First-principles data

orthorhombic Cs$_{3}$RbSe$_{2}$ in Ibam was studied in PBEsol, where its E$_{form}$ equals -1.1 eV/atom. monoclinic Pt$_{10}$CoNi in P2/m was studied in r²SCAN+rVV10 (remark: not the ground state; doubtful: it includes the strain energy of another functional's geometry), where its E$_{form}$ equals 0.0 eV/atom. V3Re4 in R-3 was studied in r²SCAN, where its E$_{form}$ equals -0.4 eV/atom. Within HSE06, tetragonal Sc$_{2}$Rh$_{4}$Au$_{2}$B in I4/mmm (remark: doubtful: it includes the strain energy of another functional's geometry) is found to have an E$_{form}$ of -0.9 eV/atom.